H-transfer step from adsorbed SiHF3 to the Ru(0001) surface, SiHF3* → SiF3* + H*; harmonic transition-state theory on optB88-vdW//rev-vdW-DF2 (remark: the same calculation in rev-vdW-DF2 missed its lab check on barriers; it probably has a faster way to split; no saddle was found on the path); log10(kf/s⁻¹) at 200 °C 11.7; log10(kf/s⁻¹) at 300 °C 12.0; log10(kf/s⁻¹) at 400 °C 12.3; log10 of the reverse reaction rate per site in s⁻¹ at unit coverages and 300 °C 1.4; log10 of the reactive sticking coefficient at 300 °C -0.8
chlorine-terminated Si(001)-2×1 surface, in-plane strain +1.5% (positive = tensile), reaction C (second layer) + Si (top layer) → C (top layer) + Si (second layer) (direct exchange between the top two layers; the two bonded atoms swap places directly, with no adatom or vacancy to help), 2.44 nm² simulation cell; transition-state theory on rev-vdW-DF2//r2SCAN+rVV10 (remark: not checked against measurements); log₁₀ of the first-order rate constant for barrier crossing at 400 °C, in s⁻¹ -7.1; log₁₀ of the first-order rate constant for barrier crossing at 600 °C, in s⁻¹ -2.4; log₁₀ of the first-order rate constant for barrier crossing at 800 °C, in s⁻¹ 0.5; log₁₀ of the first-order rate constant for barrier crossing at 1000 °C, in s⁻¹ 2.5
NH2-covered Mo/Si-terminated tetragonal MoSi2(110), periodic surface cell of 1.25 square nanometres; rev-vdW-DF2 (remark: the surface itself rearranges); work function at a coverage of 11.2 per nm² 2.83 eV; layer-averaged Bader charge of the adsorbates at a surface density of 11.2 nm⁻² -0.68 e; work function at a coverage of 12.8 per nm² 2.93 eV; layer-averaged Bader charge of the adsorbates at a surface density of 12.8 nm⁻² -0.67 e; work function at a coverage of 14.4 per nm² 2.84 eV; layer-averaged Bader charge of the adsorbates at a surface density of 14.4 nm⁻² -0.67 e
α-cristobalite SiO2(101) (4.9 single silanols/nm²), ordered monolayer of the silanetriol C2H8O3Si (O-H* + R-Si(OH)3 → O-Si(OH)2R* + H2O, R = ethyl), coverage 2.45 molecules nm⁻², 1 per surface cell; rev-vdW-DF2 (remark: not checked against measurements; the silanes aren't cross-linked); energy of reaction per attached molecule starting from the unfunctionalised substrate and the gas (negative if downhill) -0.93 eV; reaction energy per unit area relative to the uncoated surface and gas-phase molecules (negative = favorable) -2.3 eV/nm²
the gas-phase dissociative ionization e⁻ + InCl3 → InCl2⁺ + Cl + 2 e⁻; CCSD(T)//ωB97X-D3(BJ) (remark: not checked against measurements); thermochemical onset at 0 K 11.80 eV
silicon (100) surface in the 2×1 reconstruction with one hydrogen atom at each end of every dimer, etch step (*Si)2(*SiH)Si(OH) + H2O(g) + NH3(g) → (*Si)(*SiH)Si(OH)2 + *SiH + NH3(g) (H2O breaking the Si-Si back bond, with NH3 as the proton's relay), lateral cell size: 1.18 nm²; r2SCAN+rVV10 (remark: the saddle covers only a later part of the step); Si-O distance at the transition state (a bond that the reaction forms) 1.67 Å; N-H distance at the transition state (a bond that the reaction forms) 1.02 Å; Si-H distance at the transition state (a bond that the reaction forms) 1.75 Å; scissile O–H bond length in the transition structure 2.00 Å; scissile N–H bond length in the transition structure 1.41 Å; scissile Si–Si bond length in the transition-state geometry 3.43 Å
amorphous InGaZnO4 (a-InGaZnO4), Zn atom (bonded to 5 O; 2.40 Å from the defect) at interstitial H (charge -1; as a hydroxyl; nearest metals Zn at 2.4 Å, In at 2.6 Å, In at 2.6 Å, Zn at 2.8 Å and In at 3.2 Å); r2SCAN (remark: not checked against measurements; a learned potential made the glass; it may ionize in a larger cell; metals trap two of the electrons, and in HSE06 such forms are almost never as stable as charge +1; includes a lasting rearrangement of the glass; without the cell's charged background, about 0.2 eV higher per unit of positive charge; with the core hole its sign may differ); ΔEB(Zn 1s, initial state) with respect to the pristine-film Zn average 0.01 eV; defect-induced initial-state shift in the Zn 1s binding energy of the same atom 0.17 eV
uncovered (111) face of CoSi2 with a terminal silicon–cobalt–silicon trilayer, Sn atom (bonded to 4 N, and to Co and Si of the surface) of intact adsorbed Sn(NMe2)4, coverage = 0.91/nm2; r2SCAN on r2SCAN+rVV10 geometries (remark: partly dissociated, with a bond stretched by over 18%; at best metastable, as a reacted form is lower); ground-state partial charge on Sn from Bader analysis 1.47 e; Q_Bader of Sn (final state, incl. core-hole charge) 1.50 e; adsorbate's uptake of Bader electrons in response to core ionisation (overstates the charge transfer) 0.83